Computed values

Q: What does GGA-PBEsol give for the (10-10) surface of CrFeTe2 in P-3m1 (13.9 Å slab)?
A: The highest spin moment of any atom is 2.938 Bohr magnetons.

Q: What does r²SCAN+SOC give for the (100) surface of alpha-ThSi2-type lanthanum disilicide (10.7 Å slab) (remark: doubtful: it includes the strain energy of another functional's geometry)?
A: The surface energy γ is 1.10 J/m^2.